rev-vdW-DF2 predicts that the band of the wag of NH2 bonded to Si (mixed with the Si-N stretch of NH2 bonded to Si; 3 modes per cell) at the reacting site before the step N-H* + SiMe3(NMe2) → N-SiMe3* + HNMe2 on NH2/H-terminated Si(100)-(2×1) (one of each per dimer, all NH2 on the same side of the dimer row) (in-plane cell area of 1.2 nm²) (remark: not checked against measurements; less sure, as it couples to atoms that were held) has an infrared band strength per cell for out-of-plane polarisation of 150 km/mol.
rev-vdW-DF2 predicts that the band of the wag of CH2 bonded to two C (one mode per cell) at the reacting site after the step O-H* + Si(nPr)Cl3 → O-Si(nPr)Cl2* + HCl on α-cristobalite SiO2(101) with 4.9 single silanols per nm² (1.6 nm² cell) (remark: not checked against measurements; the product may have lower forms) has an infrared band strength per cell for out-of-plane polarisation of 0.2 km/mol.
GGA-PBEsol gives the band of the antisymmetric N-H stretch of weakly hydrogen-bonded NH2 bonded to Si (2 modes per cell) at the reacting site before the step N-H* + SiH3(NiPr2) → N-SiH3* + HNiPr2 on β-Si3N4(0001) with NH2 and NH coverages of 6.0 and 6.0 nm⁻² (in-plane cell area of 1.5 nm²) (remark: not checked against measurements) an infrared band strength per cell for out-of-plane polarisation of 15 km/mol.